First-principles data

r²SCAN run on Ra2CaOsO6 (Fm-3m) finished: zz component of the O electric-field-gradient tensor in its principal axis system = 4.13 ×10²¹ V/m², electric field gradient asymmetry η at the oxygen nucleus = 0.38, absolute value of the nuclear quadrupole coupling constant of oxygen = 2.56 MHz, highest pure quadrupole resonance frequency of oxygen = 0.747 MHz
r2SCAN+rVV10 run on rhombohedral Sb2SeS2 (R-3m) finished: zz component of the Sb electric-field-gradient tensor in its principal axis system = -0.64 ×10²¹ V/m², electric field gradient asymmetry η at the antimony nucleus = 0.00, absolute value of the nuclear quadrupole coupling constant of antimony = 8.39 MHz, highest pure quadrupole resonance frequency of antimony = 2.52 MHz, zz component of the Se electric-field-gradient tensor in its principal axis system = 12.6 ×10²¹ V/m², electric field gradient asymmetry η at the selenium nucleus = 0.00
r²SCAN run on CaSc3Pt4 (P4/mmm) finished: zz component of the Ca electric-field-gradient tensor in its principal axis system = -2.28 ×10²¹ V/m², electric field gradient asymmetry η at the calcium nucleus = 0.00, absolute value of the nuclear quadrupole coupling constant of calcium = 2.25 MHz, highest pure quadrupole resonance frequency of calcium = 0.482 MHz
r²SCAN run on orthorhombic Cs3GaSn4 (Pmmn) finished: zz component of the Ga electric-field-gradient tensor in its principal axis system = 6.62 ×10²¹ V/m², electric field gradient asymmetry η at the gallium nucleus = 0.32, absolute value of the nuclear quadrupole coupling constant of gallium = 27.4 MHz, highest pure quadrupole resonance frequency of gallium = 13.9 MHz